crystal & symmetry & system & method & remark & result \\
\hline
Ta5NbMo6 & Immm & -4.5% biaxial strain in the (100) plane, other dimensions held & DFT (r2SCAN) & - & electronic DOS in a window of about ±0.4 eV centered on the Fermi energy 0.581 states/eV per atom; strain energy 129.0 meV atom⁻¹; half-trace of the in-plane stress tensor (compression negative) -30.54 GPa \\
Co2 La2 Li1 Mg1 Si4 & C222 & - & DFT (r2SCAN) & - & net magnetic moment μ 0.31 μB per atom \\
Al4 Cu5 Pt1 & P3m1 & (0001)-plane biaxial strain: -3.6% & DFT-PBEsol & doubtful & electronic DOS in a window of about ±0.2 eV centered on the Fermi energy 0.303 states/eV per atom \\
C$_{6}$H$_{4}$N$_{2}$Se & P2$_{1}$/c & external pressure of 6 GPa & r2SCAN+rVV10 & doubtful: the result may have an error that comes from the set-up or the analysis & m$_{e}$* 2.79 m0 \\
Hf1 Pt2 Se8 Sn1 & P2/m & - & r2SCAN+rVV10 & - & unit-cell parameter a 6.391 Å; length of lattice vector b 3.763 Å; cell length c 11.89 Å; mass per unit volume 7.664 g/cc; mean distance to the closest neighbouring atom 2.560 Å; conventional-cell β 90.05 deg \\
Ag1 Co1 & P4/mmm & - & WC & - & volume 13.8 A^3/atom \\
V2TaNbO8 & Cmm2 & no spin & DFT (r2SCAN) & - & unit-cell parameter a 6.641 Å; length of lattice vector b 6.622 Å; cell length c 5.862 Å; mass per unit volume 6.489 g/cc; mean distance to the closest neighbouring atom 1.933 Å \\
CrMnPt4Al2 & P4/mmm & - & OFR2 & not the ground state & formation enthalpy -0.68 eV atom⁻¹ \\
CrNbO3 & R-3 & - & rMS-RPBEl & - & net magnetic moment μ 0.42 μB per atom \\
C$_{51}$H$_{33}$Cl$_{3}$O$_{4}$S$_{4}$ & P1 & external pressure of 2 GPa & evGW0@r2SCAN & - & calculated smallest valence-to-conduction band gap at the same k-point 4.828 eV \\
Cu3 Na3 P2 S6 Se2 & P1 & - & B3LYP & - & calculated E$_{g}$ 3.15 eV \\
Cd1 Mg4 S6 Zn1 & P2/m & external pressure of 8 GPa & DFT (r2SCAN) & - & m$_{e}$* 0.33 m0 \\
Ag2SnCl6 & R-3 & - & rev-vdW-DF2 & - & volume 24.2 A^3/atom \\
Li2 S3 Si1 & Cmc2$_{1}$ & - & hybrid DFT (HSE06) & - & formation enthalpy -1.15 eV atom⁻¹ \\
Hf1 Ni1 Pt2 & I4/mmm & - & PET-OMat-S (machine-learned potential) & - & formation enthalpy -0.89 eV atom⁻¹ \\
Ag1 Au1 Co1 In1 & I$\bar{4}$m2 & external pressure of 1.5 GPa & DFT-PBEsol & - & volume 15.9 A^3/atom \\
Ag1 Au7 Cu1 Sn3 & Imm2 & uniaxial strain ε = +2.4% along [010] & MACE-MPA-0 (machine-learned potential) & - & strain energy 0.940 meV atom⁻¹; tension-positive uniaxial stress 0.675 GPa \\
Se8 Sn3 V1 & P$\bar{3}$m1 & - & v2-sregTM & - & electronic DOS in a window of about ±0.4 eV centered on the Fermi energy 0.519 states/eV per atom; spin polarization around the Fermi energy 41.69 %; max. atomic spin moment m$_{s}$ 1.335 μ_B \\
C2 Ga1 W3 & P6$_{3}$/mmc & (0001)-plane biaxial strain: -0.8% & DFT (r2SCAN) & - & calculated E$_{g}$ 0.00 eV \\
manganese tetraboride & Immm & uud state & hybrid DFT (HSE06) & - & net magnetic moment μ 0.05 μB per atom \\
Ru2Co2Ni3 & Cmmm & on the lattice of Fe2Co2Ni3 & DFT (r2SCAN) & - & net magnetic moment μ 0.96 μB per atom \\
Ge4 Ir2 Ni1 Pt1 & Pm & - & WC & - & electronic DOS in a window of about ±0.2 eV centered on the Fermi energy 0.216 states/eV per atom \\
SnGe5Se5Te & P2/m & at 3 GPa & hybrid DFT (HSE06) & - & calculated E$_{g}$ 0.00 eV \\
Bi5SeS4 & Immm & - & hybrid DFT (HSE06) & - & calculated E$_{g}$ 0.00 eV \\